Simulation summary

| Compound | Symmetry | Functional | Result |
|---|---|---|---|
| Pd2TeSe | P-6m2, no. 187 | PBEsol | atomic volume 19.5 Å3/atom |
| Dion–Jacobson layered perovskite rubidium calcium niobate | - | r2SCAN | formation energy from the elements -3.01 eV per atom |